Computed values

1. methylated amorphous SiO2 (a model of SiOCH), with 2.8 Si-CH3 and 1.4 OH per nm², (benzene)(1,3-cyclohexadiene)ruthenium adsorbed on a full inhibitor layer of (dimethylamino)trimethylsilane (bound by SiMe3(NMe2) + H* → SiC3H9* + C2H7N; 0.7 per nm²), 1.45 nm² cell, gas at 10 Pa: transition-state theory on optB88-vdW//r²SCAN+rVV10 (remark: not checked against measurements; one patch of a glass that a learned potential made; the slab may have a lower form; with estimated vibrations) common logarithm of the fraction of sites occupied by the intact molecule at equilibrium at 250 °C, disregarding reactions -6.9
2. a single Rh adatom at a B step (with a triangular microfacet), with Al in every second site of its edge, of Rh(111): transition-state theory on r²SCAN+rVV10 with PBEsol's prefactor (remark: this method missed its lab check on barriers; the adatom is metastable, as it's lower once it enters or rearranges the surface; the slab's magnetism may be an artefact; the added element's arrangement is assumed; the prefactor is assumed, and may be tenfold off) frequency per pathway of exchange descent at the step edge at 25 °C 1.5e+10 s⁻¹, frequency per pathway of exchange descent at the step edge at 100 °C 4.1e+10 s⁻¹
3. zinc- and zirconium-codoped wurtzite AlN, with 16.7% and 16.7% of cation sites occupied, respectively, (0001) film, 0% biaxial strain, one Al32Zn8Zr8N48 SQS: DFT-LDA (remark: the same calculation in r2SCAN+rVV10 missed its lab check) ε_xx^∞ (x ⊥ c) 5.68, ε_∞,∥ 5.90
4. InGaZnO4 (space group P2/m), Hf on In's site next to a vacancy of O, with its cations ordered, on the In site with 6 O neighbours at a mean 2.19 Å and the O site with 3 In + 1 Zn neighbours at a mean 2.12 Å, net spin 1 μB at charge +2 and 0 μB at charge +1, in a metastable form at charge +2: r2SCAN meta-GGA (remark: one charge is never the lowest (negative U); the pair isn't bound at some charges; one vibration describes it poorly; from an extrapolated curve; such values missed their lab check) HR factor, q = +1, starting at the q = +2 geometry 39
5. MoCp(CO)2(NO) adsorbed on Mo(110) precovered with 11.4 H per nm², surface cell area 1.75 nm²: rev-vdW-DF2 (remark: this method missed its lab check on clean surfaces; an adsorbed state may be short-lived; it may split as it lands) change in adsorption energy relative to the clean surface (positive = weaker binding) 0.81 eV
6. CaBe2Ge2 (space group P4/nmm), r2SCAN structure: r²SCAN + Boltzmann transport with a constant mean free path (remark: this method missed its lab check; so anisotropic that a polycrystal's value can lie far from the mean) ordinary low-field Hall coefficient R_H for B ∥ a at 295 K (negative for electrons) 6.08 ×10⁻¹⁰ m³/C, normal Hall coefficient at 295 K in a weak magnetic field parallel to c (negative for n-type conduction) 2.06 ×10⁻¹⁰ m³/C, direction-averaged ordinary low-field Hall coefficient R_H at 295 K (negative for electrons) 4.74 ×10⁻¹⁰ m³/C
7. a-Al2O3 (7.2 OH/nm²), reaction O-H* + SiMe(NMe2)3 → O-SiMe(NMe2)2* + HNMe2 (SiMe(NMe2)3 = tris(dimethylamino)(methyl)silane), 1.11 nm² supercell: optB88-vdW//r²SCAN+rVV10 (remark: r2SCAN+rVV10 missed its lab check on barriers; a higher saddle may lie on the way; one patch of a glass that a learned potential made; the slab has a lower form) activation energy from the adsorbed state 0.74 eV, E_TS relative to the separated reactants -0.56 eV
8. amorphous In-Ga oxide (In:Ga = 1:1), O atom (bonded to 3 In and 1 Ga; 3.01 Å from the defect) at interstitial H (charge +1; as a hydroxyl; nearest metals Ga at 2.4 Å, In at 2.6 Å, Ga at 2.9 Å, In at 3.0 Å and In at 3.2 Å): r2SCAN meta-GGA (remark: such values missed their lab check; a learned potential made the glass) ¹⁷O C_Q 2.15 MHz, EFG asymmetry parameter η 0.56
9. perovskite (SrTiO3)_4 containing 1 substitutional Ba at Sr positions, (111) film at -2% biaxial strain, space group Pm, pseudocubic axes a ≤ b ≤ c, single domain at 0 K and fixed strain: r²SCAN+rVV10 with PBEsol's Born charges and ε∞ (remark: this method missed its lab check; a very soft mode makes the permittivity uncertain normal to the film; functionals disagree on how polar it is; for one orientation of the dopants; the cell is polar, so this may be a frozen ferroelectric's response; omits the quantum motion that keeps real SrTiO3 non-polar) static relative permittivity ε_r (lowest principal value) 231, median eigenvalue of the static permittivity tensor ε_s 235, ε_static (largest eigenvalue) 550
10. CH3CH(CH2)CH3 transfer from Al(CH3CH(CH2)CH3)3Cl* to ScCl2* forming Al(CH3CH(CH2)CH3)2Cl* and Sc(CH3CH(CH2)CH3)Cl2* on Al/Sc-terminated Al3Sc(111): optB88-vdW//rev-vdW-DF2 (remark: this method puts whole depositions too far uphill) reaction energy with each species adsorbed separately -0.79 eV
11. HfZrO4 (space group Pc, no. 7), N_O-Mg_Hf associate, polar orthorhombic phase, Hf and Zr in alternate (001) planes, charge -1, on the O site with 2 Hf at 2.04 to 2.14 Å and 1 Zr at 2.17 Å, atom: N with 1 O at 1.52 Å, 1 Hf at 2.11 Å, 2 Zr at 2.19 to 2.69 Å and 1 Mg at 2.27 Å, part of the defect: PBEsol ΔSCF on r²SCAN geometries (remark: such values missed their lab check) N 1s BE shift referenced to the nitrogen-on-oxygen defect with charge -1 1.88 eV
12. Ge4Se3S (space group P-1, no. 2), Cr_i center, ordered phase of the alloy: r²SCAN+rVV10 with HSE06 band edges (remark: a lower state may be missing; unreliable, as a larger cell changes the relaxation energy greatly) lattice reorganization energy λ (e⁻ capture, initial q = +2) 0.19 eV